{"compound": "MgS", "space_group": "Pm-3n", "method": "DFT-PBE", "enthalpy of formation [eV atom⁻¹]": -1.4, "expt.": "MgS (Fm-3m): formation enthalpy = -346 kJ/mol (298.15 K)"}